First-principles data

formula  case  method  adsorbate net charge from Bader charge analysis [e]  adsorbate-induced work function change [eV]  highest adsorbate normal-mode frequency (harmonic approximation) [cm-1]
COOH adsorbed on the Ir(111) surface precovered with 2.9 × 10^14 PF3/cm²  1.03 nm² cell  rev-vdW-DF2  -0.24  -0.04  3565